Simulation summary

formula	case	functional	remark	result
Cl-terminated Si(111)	reaction GeH4(g) + Cl* → GeH3* + HCl(g) (exchange with a surface group; the two bonds swap partners) at a surface Si atom, slab area 1.15 nm² per cell	RPBE//r²SCAN+rVV10	not checked against measurements	Ea (from the adsorbed state) 3.92 eV; energy of the activated complex with the isolated reactants taken as zero 3.99 eV; E(TS) − E(adsorbed products) 3.28 eV; effective barrier with desorption included (largest climb from any state to a later one along the reaction path) 3.99 eV
amorphous SiO₂ with 4.1×10¹⁴ OH/cm²	reaction O-H* + O-SiH2I* → (O)2SiH2* + HI (later ligand exchange; following O-H* + SiH2I2 → O-SiH2I* + HI; the grafted Si is bonded to one O of the surface), periodic surface cell, 1.45 nm²	ωB97M-V//r²SCAN+rVV10 with a CCSD(T) cluster correction	r2SCAN+rVV10 missed its lab check on barriers; one patch of a glass that a learned potential made	reaction barrier 0.88 eV; reverse activation barrier measured from the adsorbed final state 1.06 eV